Compound, Space group, Case, Theory, Remark, Result
Cu2 La1 Si2, I4/mmm, -, DFT-r2SCAN, not checked against measurements, share of the projected density of states at the Fermi level (Si s orbitals) 3 %; share of the projected density of states at the Fermi level (Si p orbitals) 39 %; share of the projected density of states at the Fermi level (Si d orbitals) 1 %
amorphous Al2O3 on amorphous InGaZn4O7, -, O atom (bonded to 3 Al at 1.74 to 1.91 Å and 1 Zn at 2.05 Å; 2.4 Å from the defect's centre; 2.1 Å into the amorphous Al2O3 from the interface) at an O vacancy (charge 0; 0.1 Å into the amorphous Al2O3 from the interface) in a stack, r2SCAN ΔSCF on HSE06 geometries, atoms' shifts narrowly missed their lab check; one small model of the interface; includes a wider rearrangement of the stack, core-level O 1s binding-energy shift (relative to the same atom without the defect) -0.51 eV
the aqueous equilibrium [Mg(C2H4NO2)(H2O)4]⁺ ⇌ [Mg(C2H4NO2)(OH)(H2O)3] + H⁺, -, "ligand, in any protonation state: glycinate", ωB97M-V/SMD//B3LYP-D4 with no outer waters and a literature proton hydration energy, this method missed its lab check; the method's mean absolute error on like measurements is 4.1 log units, pKa at 25 °C 12.8; standard Gibbs energy of reaction at 25 °C 73.0 kJ/mol
W substituting for Ti in amorphous Ti₃₅Al₁₅N₅₀, -, mean over sites, RPBE on r2SCAN geometries, not checked against measurements; a learned potential made the glass; some hops differ from the host atom's; sites were chosen for an easy hop of the host's atom, binding energy to a neighbouring Ti vacancy (positive if they attract) 0.05 eV; activation energy of the vacancy hop relative to Ti's own (barrier difference less binding) 0.11 eV